{"formula": "Cs2GeCl5Br", "sg": "I4mm, no. 107", "case": "-0.8% uniaxial deformation along [110]", "xc": "DFT (r2SCAN)", "remark": "without LO-TO splitting", "top zone-centre optical mode [cm-1]": 297}
{"formula": "CdHg4Zn3Te8 (cadmium mercury zinc telluride)", "sg": "P3m1, no. 156", "xc": "DFT (r2SCAN)", "remark": "without LO-TO splitting", "top zone-centre optical mode [cm-1]": 185}